Task: estimate the PBEsol result for Au substituting for Cu (site 4 of 4) in Cu11Al in P-62m (1 in 33) (remark: doubtful).
Answer: mean density of states in a window of roughly ±0.4 eV centred on EF 0.283 states/eV per atom

Task: estimate the PBEsol result for a neutral Zn-on-Pt antisite defect (Zn_Pt) in SrPtCuZn in R3m (32-atom supercell).
Answer: mean density of states in a window of roughly ±0.4 eV centred on EF 0.389 states/eV per atom